Computed values

initially bare Ge(100), with buckled dimers (p(2×2)), then modified (added F: 6.3 per nm²), recoil ejection of GeF from the surface, kick along the outward normal to the group GeF as a whole, which has 3 Ge-Ge bonds to the surface and whose Ge lies 1.64 Å below the highest atom, 1.28 nm² cell at 0 K, one trajectory after a recoil of 6.209 eV by r2SCAN molecular dynamics => perpendicular kinetic energy E⊥ of GeF at 155.4 fs 1.05 eV, perpendicular kinetic energy E⊥ of GeF at 191.36 fs 0.87 eV